First-principles data

In2AgSb [Amm2] by DFT-PBEsol => mean Fermi velocity ⟨vF⟩ 5.781 10⁵ m/s
In4PSb3 [I-42m], keeping the In4AsSb3 lattice by PET-OMAD-S (machine-learned potential) => Hill-averaged shear modulus GH 20.64 GPa, Young's modulus (Voigt–Reuss–Hill average) 52.87 GPa, elastic stiffness constant C11 58.14 GPa, elastic stiffness constant C12 30.99 GPa, elastic stiffness constant C13 31.20 GPa, elastic stiffness constant C33 58.44 GPa
Sc2C2N4O [C2/c] by DFT-PBEsol => me* 1.93 m₀
Sr2SnS3 [C2/c] by DFT-r2SCAN => directionally averaged hole effective mass (harmonic mean) 0.899 m₀, ΔE vs. Immm order 0.264 meV atom⁻¹
CH3PbNO [Pnma] by rVV10 => theoretical Eg 2.99 eV
CaFeNiSi2 [I-4m2] by DFT-HSE06 => incompressibility 117 GPa
Mn2Co3PtNi2 [Pmm2] by DFT-HSE06 (remark: doubtful: it relaxed to a cell whose proportions differ from the given one's by over 8%) => theoretical Eg 0.00 eV
LaAu2ZnGe [P4/nmm] by DFT-r2SCAN => theoretical Eg 0.00 eV
La4InSbSe2 [P2/m] by SevenNet-l3i5 (machine-learned potential) => volume per atom 32.0 Å³ per atom
V2Au [C2/m], (100)-plane biaxial strain: +0.5% by DFT-r2SCAN => a-axis length 9.319 Å, cell parameter along the b axis 3.187 Å, c-axis length 6.227 Å, volumetric mass density 11.27 g cm⁻³, average nearest-neighbor distance ⟨dNN⟩ 2.558 Å, shortest bond length from V to its first coordination sphere 2.471 Å
Sc6RuSe2 [P-62m], keeping the Sc6RuTe2 lattice by SCAN => electronic density of states near the Fermi level (within about 0.2 eV) 1.008 states/eV per atom
Ta2NbMo3 [I4/mmm], (001)-plane biaxial strain: -2.25% by mTASK => theoretical Eg 0.00 eV
Ba2RuNbO6 [P4/mmm], P4/mmm chemical order, 67% hetero-pairs by DFT-PBEsol => max. atomic spin moment ms 0.347 μB
Se2I [C2/m] by r2SCAN+D3(BJ) => theoretical smallest valence-to-conduction band gap at the same k-point 1.056 eV
LiTlTiF6 [P312] by SevenNet-0 (machine-learned potential) => elastic stiffness constant C44 12.10 GPa, Poisson's ratio (Hill) 0.303, polycrystalline longitudinal sound velocity 3.119 km/s, transverse acoustic velocity vT in polycrystalline form 1.657 km/s, Debye temperature derived from elastic moduli 215.0 K
UPSe [P4/nmm], +2.4% uniaxial strain along [001], other dimensions held by DFT-PBEsol => average nearest-neighbor distance ⟨dNN⟩ 2.803 Å, shortest bond length from U to its first coordination sphere 2.852 Å, longest center-to-vertex distance in the U coordination polyhedron 3.130 Å
tetragonal zirconium oxide by DFT (LDA) => theoretical Eg 3.97 eV [observed: band gap = 5.8 eV (tetragonal)]
Pd3Te8 [R-3], +0.8% uniaxial deformation along [0001] by DFT-r2SCAN => mean transverse normal strain -0.264 %
Sr2SiGeH12 [R-3m], (0001)-plane biaxial strain: -1.2% by DFT-r2SCAN => volume per atom 9.8 Å³ per atom
Ba2AlO3Br [P4/nmm] by DFT-r2SCAN => ΔEf -2.99 eV/atom
BaHfSb2O8 [C2/m], (001)-plane biaxial strain: +0.75% by LMBJ (remark: doubtful) => directionally averaged hole effective mass (harmonic mean) 6.551 m₀
SrAg2SnS3Se [P21] by vdW-DF-cx (remark: doubtful: it includes the strain energy of another functional's geometry) => ΔEf -0.83 eV/atom
GaBPAs [R3m] by DFT-PBEsol => volume per atom 16.8 Å³ per atom
C5H6N2O5 [P-1] by r2SCAN+D3(BJ) => longest center-to-vertex distance in the C coordination polyhedron 1.498 Å